DFT results

Task: estimate the r2SCAN+rVV10 result for triclinic C17H15NO4S in P-1.
Answer: electron band mass 10.00 m0